| formula | case | method | effective coordination number of Al | mean bond length of Al [Å] | effective coordination number of Zr | mean bond length of Zr [Å] | effective coordination number of Ta | mean bond length of Ta [Å] |
|---|---|---|---|---|---|---|---|---|
| aluminum and tantalum co-doped ZrO₂, antipolar orthorhombic phase (Pbca), at 6.25% and 6.25% of cation sites, respectively | Zr₂₈Al₂Ta₂O₆₄ SQS supercell, one configuration, matched to the polar phase's (001) plane at -2% biaxial strain, own lowest-energy orientation | r²SCAN+rVV10 | 4.9 | 1.931 | 6.7 | 2.147 | 6.6 | 2.046 |